{"formula": "Ag substituting for one Si atom at a depth of 2.5 Å in Ni/Si-terminated NiSi(111)", "case": "axis convention b < a < c", "xc": "rev-vdW-DF2", "height of Ag above the clean surface's top atoms [Å]": -2.25, "displacement of Ag from the lattice site [Å]": 0.26, "distance from Ag to the nearest Ni [Å]": 2.55, "distance from Ag to the nearest Si [Å]": 2.70, "Bader charge of Ag [e]": -0.10, "largest displacement of a host atom [Å]": 0.63}
{"formula": "silver substituting for a single silicon atom 3.5 Å beneath the nickel-terminated (100) surface of delta-Ni2Si", "case": "axis convention b < a < c", "xc": "rev-vdW-DF2", "height of Ag above the clean surface's top atoms [Å]": -3.64, "displacement of Ag from the lattice site [Å]": 0.12, "distance from Ag to the nearest Ni [Å]": 2.44, "distance from Ag to the nearest Si [Å]": 2.94, "Bader charge of Ag [e]": -0.18, "largest displacement of a host atom [Å]": 0.20}
{"formula": "Ag in place of one Si atom 1.5 Å below the Si-terminated IrSi(011) surface", "case": "axes b < a < c", "xc": "rev-vdW-DF2", "remark": "metastable, as the impurity lies lower away from the site", "height of Ag above the clean surface's top atoms [Å]": -1.64, "displacement of Ag from the lattice site [Å]": 0.34, "distance from Ag to the nearest Si [Å]": 2.63, "distance from Ag to the nearest Ir [Å]": 2.63, "Bader charge of Ag [e]": 0.01, "largest displacement of a host atom [Å]": 0.44}
{"formula": "substitutional Ag at the Mo site 5.0 Å below the Si-terminated (112) surface of tetragonal MoSi2", "xc": "rev-vdW-DF2", "height of Ag above the clean surface's top atoms [Å]": -5.00, "displacement of Ag from the lattice site [Å]": 0.04, "distance from Ag to the nearest Si [Å]": 2.65, "distance from Ag to the nearest Mo [Å]": 3.20, "Bader charge of Ag [e]": -0.34, "largest displacement of a host atom [Å]": 0.23}
{"formula": "Ag_Al in IrAl(110) (Al/Ir-terminated, site depth 4.4 Å)", "xc": "rev-vdW-DF2", "height of Ag above the clean surface's top atoms [Å]": -4.39, "displacement of Ag from the lattice site [Å]": 0.01, "distance from Ag to the nearest Ir [Å]": 2.68, "distance from Ag to the nearest Al [Å]": 2.96, "Bader charge of Ag [e]": -0.01, "largest displacement of a host atom [Å]": 0.14}
{"formula": "C54-TiSi2(111) slab with one Ag atom substituted at the Ti site 1.0 Å below its Si-terminated surface", "case": "indexed with a < b < c", "xc": "rev-vdW-DF2", "remark": "the clean surface is partly reconstructed", "height of Ag above the clean surface's top atoms [Å]": -0.87, "displacement of Ag from the lattice site [Å]": 0.19, "distance from Ag to the nearest Si [Å]": 2.54, "distance from Ag to the nearest Ti [Å]": 3.09, "Bader charge of Ag [e]": -0.33, "largest displacement of a host atom [Å]": 0.39}
{"formula": "Ag substituting for one Sc atom at a depth of 4.9 Å in Al/Sc-terminated Al3Sc(111)", "xc": "rev-vdW-DF2", "height of Ag above the clean surface's top atoms [Å]": -4.71, "displacement of Ag from the lattice site [Å]": 0.21, "distance from Ag to the nearest Al [Å]": 2.77, "Bader charge of Ag [e]": -0.86, "largest displacement of a host atom [Å]": 0.05}
{"formula": "ferromagnetic Co(0001) slab with one Ag-for-Co substitution 4.0 Å below the surface", "xc": "rev-vdW-DF2", "height of Ag above the clean surface's top atoms [Å]": -3.91, "displacement of Ag from the lattice site [Å]": 0.06, "distance from Ag to the nearest Co [Å]": 2.53, "Bader charge of Ag [e]": -0.28, "change in the slab's magnetic moment [μB]": -1.6, "largest displacement of a host atom [Å]": 0.13}
{"formula": "Si-terminated NbSi2(10-12) surface with one Si atom at 0.4 Å depth replaced by Ag", "xc": "rev-vdW-DF2", "height of Ag above the clean surface's top atoms [Å]": 0.12, "displacement of Ag from the lattice site [Å]": 0.52, "distance from Ag to the nearest Nb [Å]": 2.87, "distance from Ag to the nearest Si [Å]": 2.89, "Bader charge of Ag [e]": -0.28, "largest displacement of a host atom [Å]": 0.06}
{"formula": "Ag substituting for one Co atom at a depth of 4.1 Å in Al/Co-terminated CoAl(110)", "xc": "rev-vdW-DF2", "height of Ag above the clean surface's top atoms [Å]": -4.09, "displacement of Ag from the lattice site [Å]": 0.05, "distance from Ag to the nearest Al [Å]": 2.55, "distance from Ag to the nearest Co [Å]": 2.82, "Bader charge of Ag [e]": -1.52, "largest displacement of a host atom [Å]": 0.17}
{"formula": "Ag in place of one Mo atom in the top plane of the stepped Mo(321) surface", "xc": "rev-vdW-DF2", "height of Ag above the clean surface's top atoms [Å]": 0.33, "displacement of Ag from the lattice site [Å]": 0.35, "distance from Ag to the nearest Mo [Å]": 2.81, "Bader charge of Ag [e]": -0.47, "largest displacement of a host atom [Å]": 0.15}
{"formula": "Ag in place of one Cu atom in the top plane of the Cu(111) surface", "xc": "rev-vdW-DF2", "height of Ag above the clean surface's top atoms [Å]": 0.31, "displacement of Ag from the lattice site [Å]": 0.31, "distance from Ag to the nearest Cu [Å]": 2.61, "Bader charge of Ag [e]": -0.14, "largest displacement of a host atom [Å]": 0.05}
{"formula": "Ag in place of one Al atom 4.0 Å below the Al-terminated Al3Ti(110) surface", "xc": "rev-vdW-DF2", "height of Ag above the clean surface's top atoms [Å]": -3.88, "displacement of Ag from the lattice site [Å]": 0.08, "distance from Ag to the nearest Ti [Å]": 2.81, "distance from Ag to the nearest Al [Å]": 2.81, "Bader charge of Ag [e]": -1.15, "largest displacement of a host atom [Å]": 0.18}
{"formula": "Ag in place of one Rh atom 1.8 Å below the Rh(100) surface", "xc": "rev-vdW-DF2", "height of Ag above the clean surface's top atoms [Å]": -1.84, "displacement of Ag from the lattice site [Å]": 0.01, "distance from Ag to the nearest Rh [Å]": 2.70, "Bader charge of Ag [e]": 0.06, "largest displacement of a host atom [Å]": 0.05}
{"formula": "Ag substituting for one Si atom at a depth of 3.0 Å in Co/Si-terminated CoSi(100)", "xc": "rev-vdW-DF2", "height of Ag above the clean surface's top atoms [Å]": -2.90, "displacement of Ag from the lattice site [Å]": 0.09, "distance from Ag to the nearest Co [Å]": 2.48, "distance from Ag to the nearest Si [Å]": 2.66, "Bader charge of Ag [e]": -0.23, "largest displacement of a host atom [Å]": 0.33}
{"formula": "stepped Ru(10-15) with one Ru atom at a depth of 3.9 Å replaced by Ag", "xc": "rev-vdW-DF2", "height of Ag above the clean surface's top atoms [Å]": -3.85, "displacement of Ag from the lattice site [Å]": 0.04, "distance from Ag to the nearest Ru [Å]": 2.69, "Bader charge of Ag [e]": -0.12, "largest displacement of a host atom [Å]": 0.12}